First-principles data

ZnBe4S5 [Imm2] (temperature: 300, bands: hse06, carriers: holes, doping: 19) was studied in AMSET (r2SCAN's bands fitted to HSE06's, with spin-orbit coupling), where its p-type Seebeck coefficient S (10¹⁹ cm⁻³, 300 K, AMSET) equals 307 μV K⁻¹, its peak thermoelectric power factor (PF) for holes calculated with AMSET at room temperature equals 11.0 μW/(cm K²) and its dimensionless figure of merit at room temperature, optimized over hole concentration, for an assumed phonon thermal conductivity equals 0.28.
orthorhombic Au2S (gold(I) sulfide) [Pbcm] (temperature: 300, carriers: holes, doping: 19) was studied in AMSET in r2SCAN with spin-orbit coupling, where its p-type Seebeck coefficient S (10¹⁹ cm⁻³, 300 K, AMSET) equals 214 μV K⁻¹.